Crystal	Symmetry	Case	Functional	Remark	Result
initially bare TiN(100), after replacing 11.2 N per nm² by O	-	0.71 nm² cell	r2SCAN+rVV10	the slab may be too thin	q_Ti from Bader analysis before modification, averaged over surface Ti that will bond to 1 added O 1.79 e; final-state mean Bader charge of surface titanium bonded to 1 added O 1.71 e; mean interatomic distance, prior to modification, along the Ti–N back bonds that stay intact, for surface Ti binding 1 added O 2.111 Å; average backbond length to N after the modification for surface Ti bound to 1 of the added O (intact backbonds only) 2.106 Å
the gas-phase dissociation AlH2(NH3) → AlH2 + NH3	-	-	B2GP-PLYP-D3(BJ)//ωB97X-D3(BJ)	not checked against measurements	D_0 0.95 eV
amorphous Ga2O3	-	O atom (bonded to 3 Ga; 3.79 Å from the defect) (the lower in coupling of 2 such) at interstitial H (charge -1; as H on metal; nearest metals Ga at 1.6 Å, Ga at 2.0 Å, Ga at 2.7 Å, Ga at 2.8 Å and Ga at 3.2 Å)	HSE06 on r2SCAN geometries	such values missed their lab check; a learned potential made the glass; usually not the lowest form at this charge	C_Q(¹⁷O) 5.46 MHz
isolated neutral H–Sc atom pair	-	lowest electronic state found, head-on collision, by centre-of-mass energy	scalar-relativistic CCSD(T)	not checked against measurements	apsis of the collision at 1000 eV 0.1379 Å; apsis of the collision at 3000 eV 0.0658 Å
gaseous bis(acetylacetonato)palladium (Pd(acac)2)	-	Pd atom (bonded to 4 O), isolated molecule	r2SCAN+rVV10	-	bond distance R(Pd–O) 1.98 Å
(20-23)[1-210] symmetric tilt grain boundary in AlB2-type TiB2	-	-	RPBE	not checked against measurements	excess energy of the grain boundary per unit area 3.196 J/m2
CH3-functionalized a-SiO2 with 4.1 Si-CH3 sites per nm²	-	C atom (in a molecule with no bond to the surface; bonded to 2 H, C and Si) of intact adsorbed (3-aminopropyl)triethoxysilane, coverage 0.69 per nm²	PBEsol ΔSCF on r2SCAN+rVV10 geometries	not checked against measurements; one small patch, and a learned potential made the glass	core-level C 1s binding-energy shift (relative to C bonded to 2 H, C and Si in gaseous APTES) -0.69 eV
nickel monoaluminide	Pm-3m	in shear on (112) along [-1-11], other stresses relaxed	r²SCAN	-	E_strain at shear strain γ = 21% 55.7 meV atom⁻¹; E_strain at shear strain γ = 24.5% 71.8 meV atom⁻¹; E_strain at shear strain γ = 28% 89.2 meV atom⁻¹; E_strain at shear strain γ = 31.5% 107.9 meV atom⁻¹; E_strain at shear strain γ = 35% 127.6 meV atom⁻¹; E_strain at shear strain γ = 38.5% 148.5 meV atom⁻¹
the gas-phase dissociative ionization e⁻ + [NbF5]2 → NbF5⁺ + NbF5 + 2 e⁻	-	-	PBE0-D3(BJ)//ωB97X-D3(BJ)	not checked against measurements	0 K thermochemical threshold energy 13.93 eV
amorphous HfO2 with 6.7 OH per nm²	-	reaction Hf(NMe2)4 → HfC8H24N4(H)* (in which the surface's O-H bond parts, with what it took from the surface in brackets; Hf(NMe2)4 = tetrakis(dimethylamido)hafnium) at a full inhibitor layer of bis(dimethylamino)dimethylsilane (bound by SiMe2(NMe2)2 + H* → SiC4H12N* + C2H7N; 1.7 per nm²), 1.19 nm² cell	r2SCAN+rVV10	not checked against measurements; a product has no bond to the surface, and might desorb; one patch of a glass that a learned potential made	reaction energy from the separated reactants to the adsorbed products -0.34 eV
Si(100) 2×1 with both atoms of every dimer bearing one H, and I in place of 6.8 H per nm²	-	1.18 nm² cell	r2SCAN+rVV10	from a provisional projection	average I–Si ICOHP of added I bonded to 1 Si -5.49 eV; average I–Si ICOBI of added I atoms coordinated to 1 Si 0.96
F* on Al-terminated RuAl(100) with I preadsorbed at a coverage of 4.7 nm⁻²	-	1.07 nm² cell	r2SCAN+rVV10//rev-vdW-DF2	the same calculation in rev-vdW-DF2 missed its lab check on clean surfaces	adsorbate binding energy (negative = attractive) -5.35 eV; adsorption energy difference from the bare surface (positive if weaker) 0.37 eV
gas-phase ion-pair formation e⁻ + Ru(allyl)2(cod) → Ru(allyl)2⁻ + cod⁺ + e⁻	-	cod: 1,5-cyclooctadiene	PBE0-D3(BJ)//ωB97X-D3(BJ)	not checked against measurements	0 K thermochemical threshold energy 9.58 eV
amorphous 5:1:6 indium-gallium-zinc oxide	-	In atom (bonded to 6 O; 3.77 Å from the defect) at interstitial H (charge -1; as H on metal; nearest metals Zn at 1.7 Å, Zn at 1.8 Å, In at 2.6 Å, In at 2.9 Å and Ga at 3.0 Å)	r²SCAN	not checked against measurements; a learned potential made the glass; usually not the lowest form at this charge; without the cell's charged background, about 0.2 eV higher per unit of positive charge; with the core hole its sign may differ	initial-state chemical shift of the In 1s binding energy from its mean in the defect-free film 0.38 eV; initial-state In 1s core-level binding energy shift relative to the same atom in the defect-free structure 0.29 eV
isolated neutral Al–Fe atom pair	-	lowest electronic state found, spin-unrestricted	scalar-relativistic ωB97M-V	unlike r2SCAN's	excess of α over β electrons at an interatomic distance of 1.2 Å 1; excess of α over β electrons at an interatomic distance of 1.3 Å 1
ZrO2 in the polar orthorhombic Pca2_1 structure with La replacing 6.25% of the cations and O vacancies on 1.56% (compensating) and 1.56% (uncompensated) of the O sites	-	stress-free, one quasi-random Zr30La2O62 cell, uniform polarization reversal with the polar and spacer layers swapping roles	DFT-LDA	not checked against measurements	ferroelectric switching energy barrier 41.7 meV per formula unit; energy difference between the reversed and initial states at fixed dopant positions 34.7 meV per formula unit; c-axis spontaneous polarization, half the polarization change on switching 48.5 μC/cm²
Sn in place of one Co atom 4.0 Å below the ferromagnetic Co(0001) surface	-	-	rev-vdW-DF2	-	h_Sn above the clean-surface top atomic plane -3.90 Å; displacement Δr of Sn from its nominal lattice site 0.06 Å; Sn–Co nearest-neighbour distance 2.55 Å; net Bader charge of Sn 0.38 e; change in the slab's magnetic moment -3.2 μB; maximum relaxation distance of any host atom 0.17 Å
gaseous CdI2⁻	-	doublet, anion of: cadmium diiodide	ωB97X-D3(BJ)	-	Hirshfeld partial charge on cadmium 0.06 e; Hirshfeld charge on each I atom -0.53 e; spin population (Hirshfeld) of the cadmium atom 0.70; per-atom I Hirshfeld spin population 0.15
single Si_Ru defect on a site 0.8 Å under the stepped (10-15) surface of Ru	-	-	rev-vdW-DF2	-	h_Si above the clean-surface top atomic plane -0.76 Å; displacement Δr of Si from its nominal lattice site 0.11 Å; Si–Ru nearest-neighbour distance 2.56 Å; net Bader charge of Si 0.34 e; maximum relaxation distance of any host atom 0.12 Å
oxygen vacancy near the a-ZrO2/a-SiO2 interface	-	1.2 Å into the amorphous ZrO2 from interface 1, total charge 0, reaction: the O vacancy + H2 → 2 H on its cations	HISS + transition-state theory with a kT/h prefactor	one path at one site in one model; the bonds that change differ from those named; the H2 is bound to the site; may include a change elsewhere in the stack; not checked against measurements	log10 of the backward rate constant in s⁻¹, including ZPE correction, at 125 °C -9.4; log10 of the backward rate constant in s⁻¹, including ZPE correction, at 400 °C -0.1
amorphous Si3N4 with 4.3 × 10¹⁴ F/cm² and 4.3 × 10¹⁴ NH/cm²	-	etch step (*N)3SiF + H2O(g) → (*N)2SiF(OH) + *NH (H2O breaking the Si-N back bond), at the Si that starts bonded to F at 1.58, N at 1.73, N at 1.77 and N at 1.80 Å, whose 1.80 Å bond breaks, 1.16 nm² cell	rev-vdW-DF2//r2SCAN+rVV10	not checked against measurements; one patch of a glass that a learned potential made; one site of one small amorphous model; the surface is metastable, as it has a lower form	adsorption energy E_ads before reaction (negative = exothermic) -0.58 eV
rutile titanium(IV) oxide	P42/mnm	silicon at an interstitial site	HSE	this charge state isn't settled	Si–O nearest-neighbour bond length for charge +4 1.62 Å
bare W(110)	-	bis(cyclopentadienyl)dihydridomolybdenum adsorbed on a full inhibitor layer of bis(dimethylamino)dimethylsilane (bound by SiMe2(NMe2)2 → SiC4H12N* + C2H6N*; 1.3 per nm²), 1.48 nm² cell	transition-state theory on rev-vdW-DF2//r2SCAN+rVV10	not checked against measurements; with estimated vibrations	Arrhenius E_des for intact molecular desorption at 250 °C 0.48 eV; log10 of the rate coefficient for molecular desorption in s⁻¹ at 150 °C 11.2; log10 of the rate coefficient for molecular desorption in s⁻¹ at 250 °C 12.4; log10 of the rate coefficient for molecular desorption in s⁻¹ at 350 °C 13.1
O vacancy with added N near the amorphous SiO2/amorphous InGaZnO4 interface (model 2)	-	1.2 Å into the amorphous InGaZnO4 from interface 1	HSE	one site in one model; the defect moves or rebonds away from this site; a nearby site is lower; a lower structure may be missing; not checked against measurements	ΔE of the passivation reaction with N2 molecules as reference, EF = midgap of a-InGaZnO4 (ΔE < 0 exothermic) 3.04 eV; passivation reaction energy at the midgap Fermi level of amorphous InGaZnO4, NH3 consumed and 3/2 H2 formed (negative if exothermic) 4.16 eV
O⁺ fragment ion production via e⁻ + MoOI2 → MoI2 + O⁺ + 2e⁻ in the gas phase	-	-	ωB97M-V//ωB97X-D3(BJ)	not checked against measurements	0 K thermochemical threshold energy 20.23 eV
CH4* → CH3* + H* on Cu(111)	-	-	r2SCAN+rVV10//rev-vdW-DF2	the same calculation in rev-vdW-DF2 missed its lab check	barrier height from the adsorbed reactant to the transition state 1.46 eV; apparent activation energy relative to the gas-phase reactant 1.30 eV
shorted thin-film capacitor of wurtzite-structured Ga0.67Sc0.33N(0001) with N-terminated TaN(111) as top and bottom electrodes	-	8 cation planes thick, ordered alloy with zigzag chains of the rarer cation, rock-salt TaN strained to fit the film, abrupt single-domain model	HSE06 band edges on the r2SCAN+rVV10 line-up	this method missed its lab check; the electrode is strained by up to 6.5%; an electrode reconstructed	electron barrier Φe at the interface with negative bound polarization charge 1.84 eV; electron Schottky barrier height with polarization pointing toward the interface 1.52 eV; p-type SBH (polarization away from the interface) 2.46 eV; φBp at the interface where P points from the film into the electrode 2.77 eV
Ga/Mo co-substituted rutile TiO2 (2 Ga and 1 Mo per 8 f.u., each replacing one Ti)	-	lowest arrangement found, stress-free, space group Imm2, the ideal rutile cell's axes a ≤ b	GGA-PBEsol	not checked against measurements; undoped rutile TiO2 comes out much too soft; includes local shifts around the defects	mean polar displacement Δ_Ti along a 0.035 Å; average polar displacement of Ti along b 0.035 Å; average c-axis polar displacement of titanium atoms 0.000 Å
amorphous InGaZnO4 with a low mass density of 4.75 g cm⁻³	-	O atom (bonded to 1 In and 2 Ga at 1.88 to 2.13 Å), defect-free, quenched sample 6	r2SCAN with semicore states	such values missed their lab check; a learned potential made the glass	C_Q(¹⁷O) 4.15 MHz
thermal atomic layer deposition of CoAl from CoCl2 followed by Al(C2H5)3 on the mixed Al/Co-terminated CoAl(110) surface	-	doses: 10 Pa for 2 s then 100 Pa for 10 s, with 5 s purges	a mean-field microkinetic model on RPBE//rev-vdW-DF2 (worse than guessing on published processes)	this model missed its lab check; growth from the precursor alone may be false; self-limited growth, off the film's composition, with solid C favoured; the amount may depend on the film's assumed reach	net Al growth per cycle at 400 °C 4.5 atoms/nm²; net Co growth per cycle at 400 °C 8.0 atoms/nm²
adsorbed ruthenium cluster of 5 atoms on clean α-Al2O3(0001)	-	unreacted with the surface	GGA-PBEsol	the same calculation in r2SCAN+rVV10 missed its lab check; the flat form isn't level	energy of the heaped or upright form less the flat-lying form -0.37 eV
reaction 13/3 AlH3(N(CH3)3)(g) + TiBr4(g) → Al3Ti(s) + 4/3 AlBr3(g) + 13/3 N(CH3)3(g) + 13/2 H2(g)	-	-	ωB97M-V with measured sublimation enthalpies and rev-vdW-DF2's formation energy of the solid	this method missed its lab check	change in enthalpy on reaction, ΔH, at 298 K -1.40 eV